Computed values

baddeleyite (zirconium dioxide), Mn_Zr, charge -1, spin 2, about C1 symmetry, nucleus: Zr with 7 O at 2.06 to 2.31 Å, 3.3 Å from the atom with the most spin | HSE06 (remark: hardly checked against measurements for such a metal; the isotropic part is numerically unsure by about 3 MHz; the isotropic part lacks core polarization) | isotropic ⁹¹Zr HFCC: -1.81 MHz
alpha-quartz silica (P3_221, trigonal), Zr_Si-Zr_Si associate, charge +1, spin 1/2, about C1 symmetry, nucleus: Zr with 6 O at 1.90 to 2.83 Å, part of the defect, 2.17 Å from the atom with the most spin | r2SCAN on HSE06 geometries (remark: the isotropic part is numerically unsure by about 3 MHz; the isotropic part lacks core polarization; in a test radical the isotropic part was over 25% off the all-electron value) | isotropic ⁹¹Zr HFCC: 18.8 MHz
HfZrO4 (HZO) (Pc, monoclinic), Ga_Hf-La_Zr associate, polar orthorhombic phase, Hf and Zr in alternate (001) planes, charge -1, spin 1/2, about C1 symmetry, nucleus: Zr with 7 O at 2.05 to 2.30 Å, 2.15 Å from the atom with the most spin | HSE06 (remark: this charge is never the stable one; the isotropic part is numerically unsure by about 3 MHz; the isotropic part lacks core polarization) | isotropic ⁹¹Zr HFCC: 14.6 MHz
alpha-Al2O3 (R-3c), La on Al's site next to Zr on Al's site, charge 0, spin 1/2, about C3 symmetry, nucleus: Zr with 6 O at 2.08 to 2.13 Å, part of the defect and with the most spin | PBEsol on HSE06 geometries (remark: hardly checked against measurements for such a metal; much of the isotropic part may be the PAW potential's error; the isotropic part is numerically unsure by about 3 MHz; the orbital term is left out, and may be large; the isotropic part lacks core polarization) | isotropic ⁹¹Zr HFCC: 46.0 MHz